Simulation summary

Compound & Symmetry & Functional & Result \\
\hline
NaLaTe$_2$ & R-3m & HSE06 & calculated E$_g$^dir 2.81 eV; calculated band gap including spin-orbit coupling 1.76 eV \\
Mg$_2$CdAs$_2$(01-12) & P-3m1 & r²SCAN & surface energy σ 0.5 J/m^2 \\